HfNiCuSi2 (P4/nmm) by r2SCAN => density 8.65 g/cm³, energy above competing phases 15 meV/atom, cohesive energy 5.45 eV/atom, states at Fermi level 0.37 per eV per atom
CrSi2-type niobium digermanide by r2SCAN => density 8.15 g/cm³, energy above competing phases -33 meV/atom, cohesive energy 5.06 eV/atom, states at Fermi level 0.47 per eV per atom [experiment: density 8.295 g/cm³ (CrSi2 type, X-ray density)]
LiPd2CuH2 (Cmmm) by r2SCAN+rVV10 => density 8.10 g/cm³, energy above competing phases 64 meV/atom, cohesive energy 3.46 eV/atom, states at Fermi level 0.14 per eV per atom
Ba4Pd11Cd2 (C2/m) by r2SCAN => density 8.55 g/cm³, cohesive energy 3.71 eV/atom, states at Fermi level 0.446 per eV per atom
YAgTe2 (P-42_1m) by r2SCAN => density 6.27 g/cm³, energy above competing phases 4 meV/atom, cohesive energy 3.98 eV/atom [experiment: density 6.45 g/cm³ (tetragonal, AgGdTe2 type, X-ray)]
CaSm4Pd2Sb (I4/mcm) by r2SCAN => density 7.55 g/cm³, energy above competing phases 18 meV/atom, states at Fermi level 0.72 per eV per atom
Hf7Rh8Hg3Cd2 (P4/mmm) by r2SCAN+rVV10 => density 13.23 g/cm³, energy above competing phases 41 meV/atom, cohesive energy 5.59 eV/atom, states at Fermi level 0.57 per eV per atom
K2SrTa2O7 (I4/mmm) by r2SCAN => density 6.16 g/cm³, energy above competing phases -44 meV/atom, cohesive energy 6.28 eV/atom
RbAlF4 (rubidium tetrafluoroaluminate) (P4/mbm) by r2SCAN => density 3.81 g/cm³, energy above competing phases -19 meV/atom, cohesive energy 4.95 eV/atom
LiBa2TcO6 (Fm-3m) by r2SCAN+rVV10 => density 6.06 g/cm³, cohesive energy 5.45 eV/atom
ZrW (Pm-3m) by PBE => density 12.10 g/cm³, energy above competing phases 357 meV/atom, cohesive energy 7.05 eV/atom, states at Fermi level 1.64 per eV per atom
Ba2MgZn2 (P4/mbm) by PBEsol => density 4.61 g/cm³, states at Fermi level 0.87 per eV per atom
Sr6Mg7H26 (C2/m) by r2SCAN => density 2.60 g/cm³, energy above competing phases 3 meV/atom, cohesive energy 2.61 eV/atom
LuAgGe (P-62m) by r2SCAN => density 10.04 g/cm³, energy above competing phases -57 meV/atom, cohesive energy 4.33 eV/atom, states at Fermi level 0.10 per eV per atom
MgSc2O4 (Fd-3m) by r2SCAN => density 3.54 g/cm³, energy above competing phases 45 meV/atom, cohesive energy 6.58 eV/atom
ZrSe3 (P21/m) by r2SCAN+rVV10 => density 5.66 g/cm³, energy above competing phases -62 meV/atom, cohesive energy 4.76 eV/atom